{"compound": "diamond-cubic Ge", "space_group": "Fd-3m", "method": "DFT-LDA", "average DOS within approximately ±0.4 eV of the Fermi level [states/eV per atom]": 0.026}
{"compound": "Pt2ZnAg", "space_group": "P4/mmm", "system": "neutral platinum vacancy, simulation box of 32 atoms", "method": "DFT (PBEsol)", "average DOS within approximately ±0.4 eV of the Fermi level [states/eV per atom]": 0.467}
{"compound": "ordered Ni3Ge0.5Si0.5", "space_group": "P4/mmm", "method": "DFT (PBEsol)", "remark": "doubtful", "average DOS within approximately ±0.4 eV of the Fermi level [states/eV per atom]": 0.525}
{"compound": "Na9Cd2Ag16", "space_group": "P-62m", "system": "far pair", "method": "r2SCAN meta-GGA", "average DOS within approximately ±0.4 eV of the Fermi level [states/eV per atom]": 0.266}